DFT results

DFT (r2SCAN) gives the Al3Cu3Ir2(11-20) surface in P3m1 (film 6.2 angstroms in thickness) a mean distance to the nearest neighbour of 2.449 Å, a distance between the film's outermost nuclei of 4.287 Å and a shortest distance between two atoms of 2.353 Å. DFT (r2SCAN) predicts that the Ag3RhZn4(110) surface in P4/mmm (film 8.6 angstroms in thickness) has a mean distance to the nearest neighbour of 2.633 Å, a distance between the film's outermost nuclei of 6.634 Å and a shortest distance between two atoms of 2.502 Å. DFT (r2SCAN) predicts that the ordered Sn0.4Ge0.6Se0.2Te0.8(11-20) surface in R3m (film 8.5 angstroms in thickness) has a mean distance to the nearest neighbour of 2.758 Å, a distance between the film's outermost nuclei of 6.641 Å and a shortest distance between two atoms of 2.622 Å. DFT (r2SCAN) gives the AsSc3Te2(010) surface in C2/c (film 12.0 angstroms in thickness) a mean distance to the nearest neighbour of 2.768 Å, a distance between the film's outermost nuclei of 10.73 Å and a shortest distance between two atoms of 2.667 Å. DFT (r2SCAN) predicts that the (10-11) surface of Li2BaCd2Ge2 in R-3m (7.8 Å film) has a mean distance to the nearest neighbour of 2.764 Å, a distance between the film's outermost nuclei of 7.647 Å and a shortest distance between two atoms of 2.558 Å. DFT (r2SCAN) gives the CTi2V(11-20) surface in P63/mmc (film 4.4 angstroms in thickness) a mean distance to the nearest neighbour of 2.088 Å, a distance between the film's outermost nuclei of 3.008 Å and a shortest distance between two atoms of 2.013 Å. hybrid DFT (HSE06) predicts that the CdPb3S2Se2(11-20) surface in R-3m (film 6.2 angstroms in thickness) has a mean distance to the nearest neighbour of 2.673 Å, a distance between the film's outermost nuclei of 4.391 Å and a shortest distance between two atoms of 2.382 Å. DFT (r2SCAN) predicts that the (001) surface of LaAuZn2 in Cmcm (10.1 Å film) has a mean distance to the nearest neighbour of 2.711 Å, a distance between the film's outermost nuclei of 9.069 Å and a shortest distance between two atoms of 2.507 Å.